With r2SCAN+U, we obtain for BaCaCrF₇ (space group P2₁/c, #14) a density of 4.25 g/cm^3 and an E_compound − E_competing phases of 32 meV atom⁻¹.

With r2SCAN, harmonic, we obtain for Ba₂LaNbO₆ (space group C2/m, #12) a lowest Γ-point optical phonon frequency (r2SCAN, negative if imaginary) of 64 1/cm, an ω_max(Γ) (r2SCAN, no LO-TO splitting) of 763 1/cm, a softest cell-doubling zone-boundary phonon in r2SCAN (imaginary frequencies given as negative) of -15 1/cm, a largest imaginary phonon frequency (r2SCAN, given as negative, 0 if none) of -15 1/cm and a maximum phonon frequency (r2SCAN) of 765 1/cm.

Calculations on SrLaMgTaO₆ (space group Pc, #7) with r2SCAN+rVV10 yield a calculated band gap of 4.63 eV.

Calculations on In₂GeTe (space group I4̄2d, #122) (start: HSE06) with GW (G0W0@HSE06) yield a calculated band gap of 0.60 eV.

With r2SCAN, we obtain for NbNiSi (210) (space group Pnma, #62) (spin-unpolarized) an E_vac − E_F of 4.60 eV.

Calculations on ThCr2Si2-type LaCo2P2 (space group I4/mmm) with r2SCAN yield a density of 6.65 g/cm^3, an E_compound − E_competing phases of -8 meV atom⁻¹, a cohesion energy of 5.03 eV atom⁻¹ and a DOS at the Fermi level of 0.58 per eV per atom.

Calculations on Y₂W₂C₃ (311̄) (space group C2/m, #12) with r2SCAN yield an E_surf of 1.64 J/m2.

With HSE06, we obtain for Li₃As (space group P6₃/mmc, #194) a calculated smallest direct band-gap energy E_g,dir of 2.54 eV, a density of 2.52 g/cm^3 and an E_compound − E_competing phases of -124 meV atom⁻¹. Experiment gives Li3As (P63/mmc) a density of 2.42 g/cm³ (hexagonal, calculated from crystal structure).

With strained cells' stresses (r2SCAN), we obtain for B (space group Pnnm, #58) a longitudinal modulus used as AMSET input of 557 GPa.

With r2SCAN, we obtain for ZrTa₂C (space group I4/mmm, #139) a calculated band gap of 0.00 eV.

Calculations on Tm2AlS (space group Cmcm) with HSE06 (remark: 4f levels left out) yield a calculated band gap of 0.00 eV.

With r2SCAN+rVV10, we obtain for ZrCu₈In₃ (space group R3m, #160) a heat of formation of -0.13 eV atom⁻¹.